Simulation summary

| formula | symmetry | method | result |
|---|---|---|---|
| B1 indium arsenide | - | r²SCAN | band centre from the Fermi level (filled shells, As 4p) -2.61 eV |
| monoclinic La4SbAs2Se | P2/m | r2SCAN+rVV10 | band centre from the Fermi level (filled shells, Se 4p) -3.94 eV |
| orthorhombic BaLa3Se4 | Cmmm | r2SCAN+rVV10 | band centre from the Fermi level (filled shells, Se 4p) -4.27 eV |
| rhombohedral CaYbPBr | R3m | r2SCAN+rVV10 | band centre from the Fermi level (filled shells, Br 4p) -6.34 eV |
| monoclinic Ag2Co2US6 | C2/m | r²SCAN | band centre from the Fermi level (filled shells, U 5f) -1.28 eV; electrons per atom (filled shells, S 3p) 4.5; band centre from the Fermi level (filled shells, S 3p) -3.96 eV |
| La6Bi2Sb3Se | C2/m | r2SCAN+rVV10 | band centre from the Fermi level (filled shells, Bi 6p) -2.07 eV; electrons per atom (filled shells, Sb 5s) 1.5; band centre from the Fermi level (filled shells, Sb 5s) -9.03 eV; electrons per atom (filled shells, Sb 5p) 3.7; band centre from the Fermi level (filled shells, Sb 5p) -2.23 eV; electrons per atom (filled shells, Se 4p) 4.6 |
| monoclinic Sc2Zr4Ga3C3 | C2/c | r²SCAN | band centre from the Fermi level (filled shells, Ga 4p) -2.04 eV; electrons per atom (filled shells, C 2p) 3.3; band centre from the Fermi level (filled shells, C 2p) -2.83 eV |
| rhombohedral BaYTe2 | R3m | r2SCAN+rVV10 | band centre from the Fermi level (filled shells, Te 5p) -3.84 eV |
| orthorhombic La2GeP | Cmcm | r2SCAN+rVV10 | band centre from the Fermi level (filled shells, Ge 4p) -2.34 eV; electrons per atom (filled shells, P 3p) 3.8; band centre from the Fermi level (filled shells, P 3p) -2.29 eV |
| tetragonal AgGe2Te4 | P-42m | r2SCAN+rVV10 | band centre from the Fermi level (filled shells, Te 5s) -11.72 eV; electrons per atom (filled shells, Te 5p) 4.2; band centre from the Fermi level (filled shells, Te 5p) -3.21 eV |
| monoclinic Rb2Cu2ScS4 | C2/m | r²SCAN | band centre from the Fermi level (filled shells, S 3p) -2.72 eV |
| orthorhombic SrSnSb | Cmcm | r2SCAN+rVV10 | band centre from the Fermi level (filled shells, Sb 5p) -2.86 eV |